Simulation summary

A neutral oxygen monovacancy (next to 2 Ti) in Sr3Ti2AlO9 in P-3m1 (45-atom cell) was studied in HSE06, where its density of electronic states g(E) within roughly 0.4 eV on either side of the Fermi level equals 0.223 states/eV per atom. Chromium-site indium in Fr2CrSe2 in Ibam (1 in 6) was studied in r2SCAN, where its density of electronic states g(E) within roughly 0.4 eV on either side of the Fermi level equals 0.328 states/eV per atom, its DOS spin polarization near EF equals 99.43 %, its net spin magnetisation per cell equals 21 μ_B and its maximum local spin moment equals 3.967 μ_B. Within HSE03, gallium-site aluminum in Pt4Zn3Ga in C2/m (1 in 4) is found to have a density of electronic states g(E) within roughly 0.4 eV on either side of the Fermi level of 0.185 states/eV per atom. Within LDA, Ti13Mo13Si2C24 in P1 (far pair) (remark: doubtful: the cells may differ in a second way, such as a distortion that only some of them made, so their differences needn't come from the stated change) is found to have a density of electronic states g(E) within roughly 0.4 eV on either side of the Fermi level of 0.141 states/eV per atom. Cobalt-site nickel in TiCoSi in P-62m (1 in 9) was studied in r2SCAN, where its density of electronic states g(E) within roughly 0.4 eV on either side of the Fermi level equals 0.630 states/eV per atom. HfNi2B2 in I4/mmm was studied in r2SCAN+SOC, where its density of electronic states g(E) within roughly 0.4 eV on either side of the Fermi level equals 0.508 states/eV per atom. Pd5BiAs in P4/mmm was studied in HSE06, where its density of electronic states g(E) within roughly 0.4 eV on either side of the Fermi level equals 0.418 states/eV per atom. SrMg5 in P4/mmm was studied in r2SCAN+SOC, where its density of electronic states g(E) within roughly 0.4 eV on either side of the Fermi level equals 0.466 states/eV per atom.